Calculated properties

a 2-atom Ta cluster on α-cristobalite SiO2(101) with 2.4 OSiMe3 and 2.4 OH per nm² (lowest form found, unreacted with the surface) was studied in HSE06+D3(BJ)//r²SCAN+rVV10 (remark: the same calculation in r2SCAN+rVV10 missed its lab check; an atom lies within the surface; may include a change of the surface itself; rests on an intact structure that is metastable against reacting with the surface; the flat form isn't level), where its binding energy per atom against isolated adatoms (positive if bound) equals 2.09 eV and its energy to detach one atom as an isolated adatom equals 4.17 eV.

Within r²SCAN+rVV10, bismuth cluster (n = 4) on a bare NiAl(110) substrate (lowest total energy among the structures sampled, no cluster-surface reaction) (remark: this method missed its lab check) is found to have a binding energy per atom against isolated adatoms (positive if bound) of 0.17 eV, an energy to detach one atom as an isolated adatom of 0.35 eV, a binding energy per atom against free atoms (positive if bound) of 3.52 eV and an energy to split into adsorbed clusters of 2 and 2 atoms of 0.26 eV.

Within r²SCAN+rVV10, a 2-atom Nb cluster on Ir(111) (lowest form found, unreacted with the surface) (remark: this method missed its lab check) is found to have a binding energy per atom against isolated adatoms (positive if bound) of -0.27 eV, an energy to detach one atom as an isolated adatom of -0.53 eV, an energy per atom relative to the bulk metal of -0.06 eV and a binding energy per atom against free atoms (positive if bound) of 6.82 eV.

a 2-atom Re cluster on Ti(0001) (lowest form found, unreacted with the surface) was studied in PBEsol (remark: the same calculation in r2SCAN+rVV10 missed its lab check; includes a change of the slab's own moment; the program warned about an electronic state; the slab's magnetism may be an artefact), where its binding energy per atom against isolated adatoms (positive if bound) equals 0.12 eV, its energy to detach one atom as an isolated adatom equals 0.25 eV, its energy per atom relative to the bulk metal equals 1.20 eV and its binding energy per atom against free atoms (positive if bound) equals 7.59 eV.

antimony cluster (n = 4) on a bare GaAs(110) substrate (lowest total energy among the structures sampled, no cluster-surface reaction) was studied in r²SCAN+rVV10 (remark: this method missed its lab check), where its binding energy per atom against isolated adatoms (positive if bound) equals 0.90 eV, its energy to detach one atom as an isolated adatom equals 1.74 eV, its binding energy per atom against free atoms (positive if bound) equals 2.81 eV and its energy to split into adsorbed clusters of 2 and 2 atoms equals 1.89 eV.

Within HSE06+D3(BJ)//r²SCAN+rVV10, a 6-atom Nb cluster on the bare m-HfO2(-111) surface (lowest total energy among the structures sampled, no cluster-surface reaction) (remark: the same calculation in r2SCAN+rVV10 missed its lab check; rests on an intact structure that is metastable against reacting with the surface) is found to have a binding energy per atom against isolated adatoms (positive if bound) of 2.21 eV.

Within r²SCAN+rVV10, indium cluster (n = 6) on a bare TiC(100) substrate (lowest total energy among the structures sampled, no cluster-surface reaction) (remark: this method missed its lab check; a larger cell may hold a lower, longer shape) is found to have a binding energy per atom against isolated adatoms (positive if bound) of 0.42 eV, an energy to detach one atom as an isolated adatom of 0.49 eV, a binding energy per atom against free atoms (positive if bound) of 2.72 eV, an energy to split into adsorbed clusters of 4 and 2 atoms of 1.01 eV and an energy to split into adsorbed clusters of 3 and 3 atoms of 1.35 eV.

Within RPBE, the Pd_3 cluster on Mo(110) with a 1/2 ML (2×1) O overlayer in threefold hollows (lowest energy found, reactions with the surface allowed) (remark: the same calculation in r2SCAN+rVV10 missed its lab check; it reacts with the surface, and a lower structure may well be missing) is found to have a binding energy per atom against isolated adatoms (positive if bound) of 0.28 eV and a binding energy per atom against free atoms (positive if bound) of 3.08 eV.

Sn_2 on F-terminated TiN(111), F filling every site of the next N layer (lowest total energy among the structures sampled, no cluster-surface reaction) was studied in RPBE (remark: the same calculation in r2SCAN+rVV10 missed its lab check; rests on an intact structure that is metastable against reacting with the surface; an idealized termination), where its binding energy per atom against isolated adatoms (positive if bound) equals 1.11 eV and its energy to detach one atom as an isolated adatom equals 2.21 eV.

iron cluster (n = 6) on a bare GaN(10-10) substrate (lowest total energy among the structures sampled, no cluster-surface reaction) was studied in HSE06+D3(BJ)//r²SCAN+rVV10 (remark: the same calculation in r2SCAN+rVV10 missed its lab check; the intact adatom is only metastable; a larger cell may hold a lower, longer shape; the flat form isn't level), where its binding energy per atom against isolated adatoms (positive if bound) equals 0.35 eV.

Within PBEsol, Au_6 cluster on monolayer MoTe2 (lowest total energy among the structures sampled, no cluster-surface reaction) (remark: the same calculation in r2SCAN+rVV10 missed its lab check) is found to have a binding energy per atom against isolated adatoms (positive if bound) of 1.12 eV, an energy per atom relative to the bulk metal of 1.13 eV, a binding energy per atom against free atoms (positive if bound) of 2.61 eV, an energy to split into adsorbed clusters of 4 and 2 atoms of 1.82 eV and an energy to split into adsorbed clusters of 3 and 3 atoms of 2.36 eV.

a 1T-HfS2-monolayer-supported Zn5 cluster (lowest total energy among the structures sampled, no cluster-surface reaction) was studied in rev-vdW-DF2 (remark: the same calculation in r2SCAN+rVV10 missed its lab check), where its binding energy per atom against isolated adatoms (positive if bound) equals 0.34 eV, its energy to detach one atom as an isolated adatom equals 0.44 eV, its energy per atom relative to the bulk metal equals 0.60 eV, its binding energy per atom against free atoms (positive if bound) equals 0.50 eV and its energy to split into adsorbed clusters of 3 and 2 atoms equals 0.77 eV.

a 2-atom Sb cluster on hydroxylated α-Al2O3(0001), with 15.3 bridging OH per nm² (lowest total energy among the structures sampled, no cluster-surface reaction) was studied in HSE06+D3(BJ)//r²SCAN+rVV10 (remark: the same calculation in r2SCAN+rVV10 missed its lab check; the flat form isn't level), where its binding energy per atom against isolated adatoms (positive if bound) equals 1.20 eV, its energy to detach one atom as an isolated adatom equals 2.39 eV and its binding energy per atom against free atoms (positive if bound) equals 1.80 eV.

Within rev-vdW-DF2, a 6-atom Ru cluster on the bare m-WO3(001) surface (lowest total energy among the structures sampled, no cluster-surface reaction) (remark: the same calculation in r2SCAN+rVV10 missed its lab check) is found to have a binding energy per atom against isolated adatoms (positive if bound) of 1.56 eV, an energy per atom relative to the bulk metal of 2.00 eV, a binding energy per atom against free atoms (positive if bound) of 5.16 eV, an energy to split into adsorbed clusters of 4 and 2 atoms of 2.71 eV and an energy to split into adsorbed clusters of 3 and 3 atoms of 4.85 eV.

Within PBEsol, a 4-atom Mo cluster on bare monoclinic ZrO2(-111) (lowest form found, unreacted with the surface) (remark: the same calculation in r2SCAN+rVV10 missed its lab check; rests on an intact structure that is metastable against reacting with the surface) is found to have a binding energy per atom against isolated adatoms (positive if bound) of 2.45 eV and an energy to detach one atom as an isolated adatom of 3.51 eV.

Within r²SCAN+rVV10, Re_5 on one layer of hexagonal BN (h-BN) (lowest total energy among the structures sampled, no cluster-surface reaction) (remark: this method missed its lab check) is found to have a binding energy per atom against isolated adatoms (positive if bound) of 3.56 eV, an energy to detach one atom as an isolated adatom of 5.21 eV, an energy per atom relative to the bulk metal of 4.18 eV, a binding energy per atom against free atoms (positive if bound) of 3.78 eV and an energy to split into adsorbed clusters of 3 and 2 atoms of 6.60 eV.

Sn_5 cluster on monolayer WS2 (lowest total energy among the structures sampled, no cluster-surface reaction) was studied in r²SCAN+rVV10 (remark: this method missed its lab check), where its binding energy per atom against isolated adatoms (positive if bound) equals 1.62 eV, its energy to detach one atom as an isolated adatom equals 2.18 eV, its binding energy per atom against free atoms (positive if bound) equals 2.63 eV and its energy to split into adsorbed clusters of 3 and 2 atoms equals 2.91 eV.

Within HSE06+D3(BJ)//r²SCAN+rVV10, Co_2 on clean Si(100)-p(2×2) with buckled dimers (lowest total energy among the structures sampled, no cluster-surface reaction) (remark: the same calculation in r2SCAN+rVV10 missed its lab check; an atom lies within the surface; the lowest form lies wholly beneath the top layer; the intact adatom is only metastable; rests on an intact structure that is metastable against reacting with the surface) is found to have a binding energy per atom against isolated adatoms (positive if bound) of 0.71 eV and an energy to detach one atom as an isolated adatom of 1.43 eV.

Within r²SCAN+rVV10, magnesium cluster (n = 3) on a bare InP(110) substrate (lowest total energy among the structures sampled, no cluster-surface reaction) (remark: this method missed its lab check; may include a change of the surface itself; the intact adatom is only metastable; the flat form isn't level) is found to have a binding energy per atom against isolated adatoms (positive if bound) of -0.01 eV and an energy to detach one atom as an isolated adatom of 0.45 eV.

Within PBEsol, a 5-atom Nb cluster on bare Ge(100), with buckled dimers (p(2×2)) (lowest form found, unreacted with the surface) (remark: the same calculation in r2SCAN+rVV10 missed its lab check; may include a change of the surface itself; an atom lies within the surface; rests on an intact structure that is metastable against reacting with the surface) is found to have a binding energy per atom against isolated adatoms (positive if bound) of 0.23 eV and an energy to detach one atom as an isolated adatom of -0.38 eV.

Within r²SCAN+rVV10, a 1T-PtSe2-monolayer-supported Fe3 cluster (lowest total energy among the structures sampled, no cluster-surface reaction) (remark: this method missed its lab check; rests on an intact structure that is metastable against reacting with the surface) is found to have a binding energy per atom against isolated adatoms (positive if bound) of 0.50 eV, an energy per atom relative to the bulk metal of 2.21 eV and a binding energy per atom against free atoms (positive if bound) of 2.68 eV.

Within RPBE, tantalum cluster (n = 3) on a bare RuAl(110) substrate (lowest total energy among the structures sampled, no cluster-surface reaction) (remark: the same calculation in r2SCAN+rVV10 missed its lab check) is found to have a binding energy per atom against isolated adatoms (positive if bound) of -0.10 eV, an energy to detach one atom as an isolated adatom of 0.28 eV, an energy per atom relative to the bulk metal of 0.86 eV and a binding energy per atom against free atoms (positive if bound) of 6.62 eV.

Ta_3 cluster on monolayer MoSe2 (lowest total energy among the structures sampled, no cluster-surface reaction) was studied in rev-vdW-DF2 (remark: the same calculation in r2SCAN+rVV10 missed its lab check; rests on an intact structure that is metastable against reacting with the surface), where its binding energy per atom against isolated adatoms (positive if bound) equals 2.39 eV, its energy to detach one atom as an isolated adatom equals 4.52 eV, its energy per atom relative to the bulk metal equals 3.54 eV and its binding energy per atom against free atoms (positive if bound) equals 4.72 eV.

Within rev-vdW-DF2, a 3-atom Ni cluster on bare wurtzite ZnO(10-10) (lowest form found, unreacted with the surface) (remark: the same calculation in r2SCAN+rVV10 missed its lab check; the intact adatom is only metastable; rests on an intact structure that is metastable against reacting with the surface) is found to have a binding energy per atom against isolated adatoms (positive if bound) of 0.78 eV and an energy to detach one atom as an isolated adatom of 1.25 eV.